We ran r2SCAN+rVV10 shifted to the HSE06 gap on triclinic C6H8AgIN2 in P-1 and found that its direct absorption onset at α = 1 μm⁻¹ is 3.44 eV, its calculated excess of the optical onset over the energy gap is 0.01 eV, its direct absorption onset at α = 10 μm⁻¹ is 4.35 eV, its direct absorption coefficient at 589 nm is 0.00 per μm and its maximum theoretical PV efficiency for a 0.5-micrometer-thick absorber (direct absorption only) is 1.1 %.
When hexagonal LaAgO2 in P6_3/mmc is calculated with DFT-r2SCAN, the incompressibility is 99 GPa.